r2SCAN-D4//ωB97X-D3(BJ) predicts that the gas-phase dissociative electron attachment e⁻ + BBr3(NCMe) → BBr3⁻ + MeCN (NCMe: acetonitrile) (remark: not checked against measurements) has a thermochemical threshold energy at 0 K of -0.54 eV. B2GP-PLYP-D3(BJ)//ωB97X-D3(BJ) gives the gas-phase dissociative electron attachment e⁻ + ZrH(NHMe)3 → Zr(NHMe)3⁻ + H (remark: not checked against measurements) a thermochemical threshold energy at 0 K of 2.94 eV. B2GP-PLYP-D3(BJ)//ωB97X-D3(BJ) gives the gas-phase dissociative electron attachment e⁻ + SiF3(NEt2) → SiF2(NEt2)⁻ + F (remark: not checked against measurements) a thermochemical threshold energy at 0 K of 5.25 eV. B2GP-PLYP-D3(BJ)//ωB97X-D3(BJ) gives gas-phase NbF₄⁺ production via e⁻ + NbF₄(NCO) → NbF₄⁺ + NCO + 2e⁻ (remark: not checked against measurements) a thermochemical threshold energy at 0 K of 12.17 eV. B2GP-PLYP-D3(BJ)//ωB97X-D3(BJ) predicts that the gas-phase dissociative electron attachment e⁻ + BFI → BI + F⁻ (remark: not checked against measurements) has a thermochemical threshold energy at 0 K of 2.38 eV. B2GP-PLYP-D3(BJ)//ωB97X-D3(BJ) predicts that the gas-phase dissociative electron attachment e⁻ + SiF(OH)3 → Si(OH)3⁻ + F (remark: not checked against measurements) has a thermochemical threshold energy at 0 K of 5.73 eV. r2SCAN-D4//ωB97X-D3(BJ) gives the gas-phase dissociative ionization e⁻ + B(vinyl)3 → B(vinyl)2 + C2H3⁺ + 2 e⁻ (remark: not checked against measurements) a thermochemical threshold energy at 0 K of 12.80 eV. PBE0-D3(BJ)//ωB97X-D3(BJ) predicts that the gas-phase DEA process e⁻ + W(NO) → W + NO⁻ (remark: not checked against measurements; a ground state's spin is unsure) has a thermochemical threshold energy at 0 K of 2.87 eV. ωB97M-V//ωB97X-D3(BJ) gives the gas-phase dissociative ionization e⁻ + CoBr(CO)2 → Co(CO)2⁺ + Br + 2 e⁻ (remark: not checked against measurements) a thermochemical threshold energy at 0 K of 10.00 eV. CCSD(T)//ωB97X-D3(BJ) predicts that the gas-phase ion-pair formation e⁻ + Mo(CO)2(PH3) → Mo(CO)(PH3)⁻ (rearranged) + CO⁺ + e⁻ (remark: not checked against measurements; some of this molecule's thresholds have a large triples correction) has a thermochemical threshold energy at 0 K of 14.18 eV. ωB97M-V//ωB97X-D3(BJ) gives the gas-phase dissociative ionization e⁻ + InF2(OH) → InF2⁺ + OH + 2 e⁻ (remark: not checked against measurements) a thermochemical threshold energy at 0 K of 12.39 eV. r2SCAN-D4//ωB97X-D3(BJ) gives the gas-phase dissociative ionization e⁻ + C5F12 → n-C4F9⁺ + CF3 + 2 e⁻ (parent molecule: perfluoropentane) a thermochemical threshold energy at 0 K of 12.47 eV. ωB97M-V//ωB97X-D3(BJ) gives the gas-phase dissociative electron attachment e⁻ + ZrCl(OMe) → Zr(OMe)⁻ + Cl (remark: not checked against measurements; a ground state's spin is unsure) a thermochemical threshold energy at 0 K of 4.75 eV. B2GP-PLYP-D3(BJ)//ωB97X-D3(BJ) gives the gas-phase ion-pair formation e⁻ + BH2(SMe) → BH(SMe)⁺ + H⁻ + e⁻ (remark: not checked against measurements) a thermochemical threshold energy at 0 K of 10.92 eV. r2SCAN-D4//ωB97X-D3(BJ) predicts that the gas-phase ion-pair formation e⁻ + Ru(dmbd) → Ru⁻ + dmbd⁺ + e⁻ (dmbd: 2,3-dimethylbutadiene) (remark: not checked against measurements; an atom's spin-orbit lowering may be too small) has a thermochemical threshold energy at 0 K of 9.86 eV. CCSD(T)//ωB97X-D3(BJ) gives the gas-phase ion-pair formation e⁻ + HfCl2(NH3) → HfCl2⁻ + NH3⁺ + e⁻ (remark: not checked against measurements) a thermochemical threshold energy at 0 K of 9.56 eV. ωB97M-V//ωB97X-D3(BJ) predicts that e + NbCl₅(CO) → Cl + NbCl₄(CO)+ + 2e (dissociative ionization, gas phase) (remark: not checked against measurements) has a thermochemical threshold energy at 0 K of 10.62 eV. r2SCAN-D4//ωB97X-D3(BJ) predicts that e + IrF₆ → F + IrF₅+ + 2e (dissociative ionization, gas phase) (remark: not checked against measurements) has a thermochemical threshold energy at 0 K of 15.15 eV. CCSD(T)//ωB97X-D3(BJ) predicts that the reaction GeF₂(OH)₂(g) + e⁻ → GeF(OH)₂(g) + F⁻(g) (remark: not checked against measurements) has a thermochemical threshold energy at 0 K of 2.21 eV. PBE0-D3(BJ)//ωB97X-D3(BJ) predicts that e + InF₂(OH) → F + InF(OH)+ + 2e (dissociative ionization, gas phase) (remark: not checked against measurements) has a thermochemical threshold energy at 0 K of 12.63 eV. ωB97M-V//ωB97X-D3(BJ) gives gas-phase ZnCl⁺ production via e⁻ + ZnCl(NiPr₂) → ZnCl⁺ + NiPr₂ + 2e⁻ (remark: not checked against measurements) a thermochemical threshold energy at 0 K of 11.90 eV. PBE0-D3(BJ)//ωB97X-D3(BJ) gives the gas-phase dissociative electron attachment e⁻ + Sn(NHMe)4 → Sn(NHMe)3 + NHMe⁻ (remark: not checked against measurements) a thermochemical threshold energy at 0 K of 2.24 eV. CCSD(T)//ωB97X-D3(BJ) predicts that the gas-phase reaction e + CH₄ → CH₃ + H⁺ + 2e has a thermochemical threshold energy at 0 K of 18.04 eV. CCSD(T)//ωB97X-D3(BJ) predicts that the gas-phase dissociative electron attachment e⁻ + PH2(OMe) → PH(OMe)⁻ + H (remark: not checked against measurements) has a thermochemical threshold energy at 0 K of 2.46 eV. B2GP-PLYP-D3(BJ)//ωB97X-D3(BJ) predicts that gas-phase NbF₅⁺ production via e⁻ + NbF₅(PH₃) → NbF₅⁺ + PH₃ + 2e⁻ (remark: not checked against measurements) has a thermochemical threshold energy at 0 K of 13.81 eV. ωB97M-V//ωB97X-D3(BJ) predicts that the gas-phase ion-pair formation e⁻ + MoOCl(NEt2) → MoOCl⁻ + NEt2⁺ (rearranged) + e⁻ (remark: not checked against measurements; a ground state's spin is unsure) has a thermochemical threshold energy at 0 K of 6.90 eV. r2SCAN-D4//ωB97X-D3(BJ) gives the gas-phase dissociative electron attachment e⁻ + IrCp(C2H4)2 → Ir(C2H4)2 + Cp⁻ (remark: not checked against measurements) a thermochemical threshold energy at 0 K of 1.89 eV. ωB97M-V//ωB97X-D3(BJ) gives the reaction GeHFCl₂(g) + e⁻ → GeFCl₂(g) + H⁻(g) (remark: not checked against measurements) a thermochemical threshold energy at 0 K of 2.61 eV. B2GP-PLYP-D3(BJ)//ωB97X-D3(BJ) predicts that the gas-phase dissociative electron attachment e⁻ + C2HF3 → CF2=CH⁻ + F (parent molecule: trifluoroethylene) (remark: not checked against measurements) has a thermochemical threshold energy at 0 K of 3.20 eV. CCSD(T)//ωB97X-D3(BJ) predicts that the B⁺ + NH₂ + 2e⁻ product channel in the electron ionization of gas-phase B(NH₂) (remark: not checked against measurements) has a thermochemical threshold energy at 0 K of 13.73 eV. r2SCAN-D4//ωB97X-D3(BJ) predicts that the gas-phase dissociative ionization e⁻ + W(C2Me2)(CO)4 → W(C2Me2)(CO)3 + CO⁺ + 2 e⁻ (C2Me2: 2-butyne) (remark: not checked against measurements) has a thermochemical threshold energy at 0 K of 15.87 eV. PBE0-D3(BJ)//ωB97X-D3(BJ) gives the gas-phase reaction e + MoF₃Cl₃ → MoF₃Cl₂ + Cl⁺ + 2e (remark: not checked against measurements) a thermochemical threshold energy at 0 K of 14.59 eV.